Task: estimate the optB88-vdW//r2SCAN+rVV10 result for the reaction CCTBA → Co2(CO)5(C6H10)* + CO* (CCTBA = dicobalt hexacarbonyl tert-butylacetylene) at a full inhibitor layer of aniline (bound by aniline → C6H6N* + ½ H2; 5.4 per nm²) on bare (111) face of copper (1.48 nm² of surface per supercell) (remark: not checked against measurements; a product has no bond to the surface, and might desorb; a surface atom is drawn up, over an unknown barrier).
Answer: energy of the adsorbed products relative to the separated reactants 0.92 eV

Task: estimate the optB88-vdW//r2SCAN+rVV10 result for the reaction Ru(chd)(CO)2* + H2 → RuH(chd)(CO)2* + H* (with that H on an atom that held the fragment) on TiN(111), with a full layer of O in the places of the next N, and H on one O in three, carrying the product of Ru(chd)(CO)3 → Ru(chd)(CO)2* + CO (0.93 nm² of surface per supercell) (remark: not checked against measurements; other bonds change too).
Answer: energy of the adsorbed products relative to the separated reactants 0.41 eV

Q: What does ωB97M-V//r2SCAN+rVV10 give for the reaction O-[C3H9Si]* + Hf(NMe2)4 → O-Hf(NMe2)3* + [C3H9Si]NMe2 (Hf(NMe2)4 = tetrakis(dimethylamido)hafnium) at a full inhibitor layer of (dimethylamino)trimethylsilane (bound by SiMe3(NMe2) + H* → SiC3H9* + C2H7N; 3.4 per nm²), less one molecule per cell, on Si(100)(2×1) saturated with one OH/H pair per dimer (all OH on one side of the row) (1.18 nm² of surface per supercell) (remark: not checked against measurements)?
A: The energy of the adsorbed products relative to the separated reactants is -0.23 eV.

Q: What does r2SCAN+rVV10 give for the reaction O-H* + Cu(hfac)2 → O-Cu(hfac)* + Hhfac (Cu(hfac)2 = bis(hexafluoroacetylacetonato)copper) at a full inhibitor layer of (dimethylamino)trimethylsilane (bound by SiMe3(NMe2) + H* → SiC3H9* + C2H7N; 0.7 per nm²) on methylated a-SiO2 (SiOCH model) with 2.8 Si-CH3 and 1.4 OH per nm² (1.45 nm² of surface per supercell) (remark: not checked against measurements; one patch of a glass that a learned potential made; the slab may have a lower form)?
A: The net reaction energy with reactants and products at infinite separation is 1.11 eV.